[r²SCAN] MoSI (F-43m): average vibrational frequency of the molybdenum atoms = 229 cm⁻¹, average vibrational frequency of the sulfur atoms = 314 cm⁻¹, average vibrational frequency of the iodine atoms = 107 cm⁻¹
[r2SCAN+U] TmCrO3 (Pnma): average vibrational frequency of the thulium atoms = 135 cm⁻¹, average vibrational frequency of the chromium atoms = 334 cm⁻¹, average vibrational frequency of the oxygen atoms = 459 cm⁻¹
[r²SCAN] Cr4SnS8 (F-43m): first moment of the normalized phonon density of states = 244 cm⁻¹, first-moment Debye temperature = 469 K, largest phonon band gap = 10 cm⁻¹, zero-point energy correction = 45.4 meV/atom, specific heat at constant volume at 298 K = 0.489 J/g·K
[r²SCAN] Cu6SnWSe8 (F-43m): average vibrational frequency of the copper atoms = 132 cm⁻¹, average vibrational frequency of the tin atoms = 140 cm⁻¹, average vibrational frequency of the tungsten atoms = 161 cm⁻¹, average vibrational frequency of the selenium atoms = 163 cm⁻¹
[r²SCAN] Ir3Si2 (P-3m1): average vibrational frequency of the iridium atoms = 144 cm⁻¹, average vibrational frequency of the silicon atoms = 350 cm⁻¹
[r²SCAN] SrZr4(PO4)6 (R-3): average vibrational frequency of the strontium atoms = 98 cm⁻¹, average vibrational frequency of the zirconium atoms = 234 cm⁻¹, average vibrational frequency of the phosphorus atoms = 654 cm⁻¹, average vibrational frequency of the oxygen atoms = 500 cm⁻¹
[r²SCAN] Ba2Hf7O16 (R-3): average vibrational frequency of the barium atoms = 128 cm⁻¹, average vibrational frequency of the hafnium atoms = 159 cm⁻¹, average vibrational frequency of the oxygen atoms = 440 cm⁻¹
[r²SCAN] B1 aluminum nitride: average vibrational frequency of the aluminum atoms = 400 cm⁻¹, average vibrational frequency of the nitrogen atoms = 600 cm⁻¹
[r²SCAN] BaB6 (Pm-3m): average vibrational frequency of the barium atoms = 118 cm⁻¹, average vibrational frequency of the boron atoms = 674 cm⁻¹
[r2SCAN+U] SrMn(BO3)2 (R-3): average vibrational frequency of the strontium atoms = 130 cm⁻¹, average vibrational frequency of the manganese atoms = 347 cm⁻¹, average vibrational frequency of the boron atoms = 882 cm⁻¹, average vibrational frequency of the oxygen atoms = 511 cm⁻¹
[r²SCAN] Sr2MgRhO6 (I4/m): first moment of the normalized phonon density of states = 322 cm⁻¹, first-moment Debye temperature = 617 K, largest phonon band gap = 38 cm⁻¹, zero-point energy correction = 59.8 meV/atom, specific heat at constant volume at 298 K = 0.499 J/g·K
[r²SCAN] IrPTe (Pbca): average vibrational frequency of the iridium atoms = 149 cm⁻¹, average vibrational frequency of the phosphorus atoms = 348 cm⁻¹, average vibrational frequency of the tellurium atoms = 164 cm⁻¹
[r2SCAN+U] MgMnV(PO4)2F2 (P-1): average vibrational frequency of the magnesium atoms = 342 cm⁻¹, average vibrational frequency of the manganese atoms = 207 cm⁻¹, average vibrational frequency of the vanadium atoms = 324 cm⁻¹, average vibrational frequency of the phosphorus atoms = 634 cm⁻¹, average vibrational frequency of the oxygen atoms = 506 cm⁻¹, average vibrational frequency of the fluorine atoms = 311 cm⁻¹
[r2SCAN+rVV10] Cs3Cu2Br5 (Pnma): average vibrational frequency of the cesium atoms = 55 cm⁻¹, average vibrational frequency of the copper atoms = 111 cm⁻¹, average vibrational frequency of the bromine atoms = 89 cm⁻¹
[r²SCAN] La5Y3O12 (I2_12_12_1): average vibrational frequency of the lanthanum atoms = 146 cm⁻¹, average vibrational frequency of the yttrium atoms = 182 cm⁻¹, average vibrational frequency of the oxygen atoms = 353 cm⁻¹
[r²SCAN] Rb2KYF6 (P21/c): average vibrational frequency of the rubidium atoms = 75 cm⁻¹, average vibrational frequency of the potassium atoms = 149 cm⁻¹, average vibrational frequency of the yttrium atoms = 198 cm⁻¹, average vibrational frequency of the fluorine atoms = 219 cm⁻¹